DFT results

| Formula | Functional | Remark | Rate per path of exchange with a surface atom (25 °C) [s⁻¹] | Rate per path of exchange with a surface atom (100 °C) [s⁻¹] |
|---|---|---|---|---|
| one W atom adsorbed on the Cu(110) slab with an applied equibiaxial tensile strain of 1.5% | transition-state theory on PBEsol with r²SCAN+rVV10's prefactor | not checked against measurements; the adatom is metastable, as it's lower once it enters or rearranges the surface; functionals disagree on its spin; the prefactor is assumed, and may be tenfold off | 2.7e+10 | 6.9e+10 |